First-principles data

W-doped β-Ga2O3 (C2/m, 1.67% of Ga sites substituted, 6.3×10²⁰ cm⁻³), uncharged dopants in a regular array, each next to 6 oxygen atoms, r2SCAN lattice as before doping, mirror-only site symmetry, SOC ignored by TASK on r²SCAN geometries (remark: not checked against measurements) => calculated mean energy of the lowest majority-spin W d level in the gap (above the valence band edge) 3.41 eV, calculated bottom of the lowest majority-spin W d level in the gap (above the valence band edge) 3.41 eV, calculated top of the lowest majority-spin W d level in the gap (above the valence band edge) 3.41 eV, filling of the lowest majority-spin W d level in the gap 100 %, share on W of the lowest majority-spin W d level in the gap 81 %